First-principles data

CoNiW2P4 (P-3m1), (10-10) surface, 8.6 Å film | HISS (remark: doubtful: it includes the strain energy of another functional's geometry) | γ<sub>surf</sub> 2.3 J/m^2
La<sub>2</sub>Fe<sub>2</sub>GeSi (No. 99), neutral germanium-on-silicon antisite (Ge<sub>Si</sub>), 24-atom cell, from the pure elements | DFT (r2SCAN) | ΔE<sub>f</sub> 0.2 eV
Pb3STeSe (C2/m) | hybrid DFT (HSE06) | calculated bandgap 0.8 eV
Ti<sub>4</sub>WRu<sub>3</sub> (No. 123), tantalum incorporated on the titanium sublattice (Ta<sub>Ti</sub>) (8-fold site), 1 in 16 | r2SCAN+rVV10 | energy of substitution 0.5 eV
Nb3Ir (Pm-3n), Fe substituting for Ir, 1 in 8 | DFT (r2SCAN) | a-axis lattice constant 5.139 angstrom | ⟨d⟩ from the doped site to its 12 NNs 2.843 angstrom | ΔV<sub>atom</sub>/V<sub>atom</sub> -0.601 %
Ti<sub>2</sub>RhSi<sub>2</sub> (No. 127) | SCAN | D(E) averaged from about 0.4 eV below to about 0.4 eV above E<sub>F</sub> 0.493 states/eV per atom
HfZrSe<sub>3</sub> (No. 148) | SG4 (remark: doubtful: it includes the strain energy of another functional's geometry) | formation energy -1.3 eV/atom
BeZn<sub>4</sub>S<sub>5</sub> (No. 160) | DFT (PBEsol) | calculated largest energy gap near the Fermi level 2.425 eV | calculated occupied-unoccupied gap 2.425 eV
PbAl<sub>2</sub>TiO<sub>6</sub> (No. 15), neutral hydrogen at an interstitial site (H<sub>i</sub>), 40-atom cell, from the pure elements | DFT (r2SCAN) | ΔE<sub>f</sub> 1.4 eV
Pd<sub>8</sub>AuSn<sub>6</sub> (0001) surface (No. 148), 10.9 Å film | HSE12s | calculated bandgap 0.0 eV
Y<sub>3</sub>ZnN (1 0 0) surface (No. 63), 7.0 Å film | DFT (LDA) (remark: doubtful: it includes the strain energy of another functional's geometry) | γ<sub>surf</sub> 1.4 J/m^2
Sc<sub>2</sub>AlInSe<sub>6</sub> (No. 8) | HSE06+D3 (remark: doubtful: this method may have relaxed the cell to another structure than the given one) | volume per atom 25 Å³/atom